First-principles data

We ran r²SCAN+rVV10 on Fm-3m Pt(110) on Pm-3m CoGa(111), fit 3 and found that its ideal work of separation (W_sep) is 4.52 J m⁻², its minimum interfacial distance is 2.38 angstrom and its Φ(Pt) − Φ(CoGa) is 0.888 eV.
When P6_3/mmc Zr (10-10) grown on Pna2_1 CdP2 (100) is calculated with r²SCAN+rVV10 (remark: this method failed a lab check: work of separation), the ideal work of separation (W_sep) is 2.66 J m⁻².
We ran r²SCAN+rVV10 on P63/mmc Sm(0001) on C2/m TaSb2(001), fit 3 and found that its ideal work of separation (W_sep) is 3.22 J m⁻², its minimum interfacial distance is 3.01 angstrom and its Φ(Sm) − Φ(TaSb2) is -1.45 eV.
We ran r²SCAN+rVV10 on I-42d CuAlS2(101) on Pbca HfO2(011) and found that its ideal work of separation (W_sep) is 1.96 J m⁻², its minimum interfacial distance is 1.86 angstrom and its potential step due to the interface dipole is 2.00 eV.
When Pm-3m RuAl (110) grown on Fd-3m Mg2GeO4 (110) is calculated with r²SCAN+rVV10 (remark: this method failed a lab check: work of separation), the ideal work of separation (W_sep) is 1.83 J m⁻².
We ran r²SCAN+rVV10 on I4_1/a ZrGeO4 (001) grown on P4_2/mnm SnO2 (100) and found that its ideal work of separation (W_sep) is 0.632 J m⁻², its minimum interfacial distance is 2.15 angstrom and its potential step due to the interface dipole is -0.621 eV.
When I4_1/a BaMoO4 (112) grown on R-3c Ba3W2O9 (11-23) is calculated with r²SCAN+rVV10, the ideal work of separation (W_sep) is 0.804 J m⁻², the minimum interfacial distance is 2.15 angstrom and the potential step due to the interface dipole is -0.0240 eV.
We ran r²SCAN+rVV10 on P6/mmm LaZn5 (0001) grown on Pm-3m NdZn (111) and found that its ideal work of separation (W_sep) is 2.80 J m⁻², its minimum interfacial distance is 2.68 angstrom and its Φ(LaZn5) − Φ(NdZn) is 2.31 eV.
When Fm-3m TiN (100) grown on Immm CsO (011) is calculated with r²SCAN+rVV10 (remark: this method failed a lab check: work of separation), the ideal work of separation (W_sep) is 0.304 J m⁻².
When F-43m CdTe (110) grown on P4/nmm BiOBr (001) is calculated with r²SCAN+rVV10, the ideal work of separation (W_sep) is 0.181 J m⁻², the minimum interfacial distance is 3.71 angstrom and the potential step due to the interface dipole is -0.104 eV.
We ran r²SCAN+rVV10 on Pnma YScO3 (001) grown on Pnma Sb2Se3 (100) and found that its ideal work of separation (W_sep) is 0.645 J m⁻², its minimum interfacial distance is 2.10 angstrom and its potential step due to the interface dipole is -0.571 eV.
We ran r²SCAN+rVV10 on Im-3m Ta (110) grown on Pmn2_1 Cu2MgSiS4 (110) (remark: this method failed a lab check: work of separation) and found that its ideal work of separation (W_sep) is 2.31 J m⁻².